Computed values

According to PET-OMat-S (machine-learned potential), CsCl-type AgCd ((001) biaxial strain, ε_∥ = +2.25%, ε_⊥ = 0) has a lowest zone-centre optic mode frequency (negative when imaginary) of 104.8 cm⁻¹.
At the r2SCAN+D3(BJ) level, C2Cl16Si6 in P-1 (at 4.5 GPa) shows a lowest zone-centre optic mode frequency (negative when imaginary) of 42.64 cm⁻¹.
At the PET-OMat-S (machine-learned potential) level, Mn2Co4AlGe in R-3m shows a lowest zone-centre optic mode frequency (negative when imaginary) of 152.8 cm⁻¹.
According to PET-MAD-S 1.6 (machine-learned potential), FrKNaP in P-3m1 has a lowest zone-centre optic mode frequency (negative when imaginary) of 11.80 cm⁻¹.
According to GGA-PBEsol, NaScAg2Cl6 in R3 has a lowest zone-centre optic mode frequency (negative when imaginary) of 36.65 cm⁻¹.
According to BEEF-vdW, LaPdAs in I4₁md has a lowest zone-centre optic mode frequency (negative when imaginary) of 41.56 cm⁻¹.
According to PET-OMat-S (machine-learned potential), CoPtNi2 in P4/mmm has a lowest zone-centre optic mode frequency (negative when imaginary) of 140.2 cm⁻¹.
At the PET-OMAD-S (machine-learned potential) level, La₂CuSn₆ in Amm2 shows a lowest zone-centre optic mode frequency (negative when imaginary) of 36.46 cm⁻¹.
According to r2SCAN meta-GGA, ordered In₀.₅Al₀.₅Sb in R3m (-2% (0001) biaxial strain) has a lowest zone-centre optic mode frequency (negative when imaginary) of 41.32 cm⁻¹.
According to DFT-LDA, Y₆FeAs₂ in P6̄2m has a lowest zone-centre optic mode frequency (negative when imaginary) of 50.51 cm⁻¹.
At the DFT-LDA level, CuSi2 in Fm-3m shows a lowest zone-centre optic mode frequency (negative when imaginary) of 234.4 cm⁻¹.
According to PET-OMat-S (machine-learned potential), Lu₂CoCuO₆ in R3̄ has a lowest zone-centre optic mode frequency (negative when imaginary) of 95.19 cm⁻¹.
According to PET-MAD-S 1.6 (machine-learned potential), Cu2ZnTiS2Se2 in Fmm2 has a lowest zone-centre optic mode frequency (negative when imaginary) of 67.98 cm⁻¹.
According to GGA-PBEsol, Y₃Sc₃Ga₂N₈ in R3m has a lowest zone-centre optic mode frequency (negative when imaginary) of 53.87 cm⁻¹.
At the EAM (force field) level, Pd6CuAu in P2/m shows a lowest zone-centre optic mode frequency (negative when imaginary) of 55.91 cm⁻¹.
At the MACE-MPA-0 (machine-learned potential) level, Ti₄Mn₂Ir₄NiPtAl₄ in I4̄2m shows a lowest zone-centre optic mode frequency (negative when imaginary) of 82.05 cm⁻¹.
At the SevenNet-0 (machine-learned potential) level, rock-salt neptunium monosulfide (+1.6% (001) biaxial strain) shows a lowest zone-centre optic mode frequency (negative when imaginary) of 189.7 cm⁻¹.
According to GGA-PBEsol, TaMnCu₆ in P4/mmm has a lowest zone-centre optic mode frequency (negative when imaginary) of -68.15 cm⁻¹.
At the GGA-PBEsol level, Lu2ScAlO6 in C2/m (+3% uniaxial strain along [010]) shows a lowest zone-centre optic mode frequency (negative when imaginary) of -52.35 cm⁻¹, an average electronic part of the relative permittivity of 4.525 and a mean long-wavelength refractive index of 2.127.
According to GGA-PBEsol, wurtzite copper(I) hydride has a lowest zone-centre optic mode frequency (negative when imaginary) of 93.38 cm⁻¹.
At the PET-OMat-S (machine-learned potential) level, ordered Zn₀.₅Hg₀.₅Se₀.₅Te₀.₅ in Pmm2 shows a lowest zone-centre optic mode frequency (negative when imaginary) of 30.82 cm⁻¹.
According to GGA-PBEsol, TaMnIrNi in Pmmm has a lowest zone-centre optic mode frequency (negative when imaginary) of 136.0 cm⁻¹.
At the GGA-PBEsol level, B3AlNP3 in Amm2 shows a lowest zone-centre optic mode frequency (negative when imaginary) of 160.1 cm⁻¹.
According to PET-OMat-S (machine-learned potential), Sr₃PtIn₃Sn₂ in P6̄2m has a lowest zone-centre optic mode frequency (negative when imaginary) of 59.29 cm⁻¹.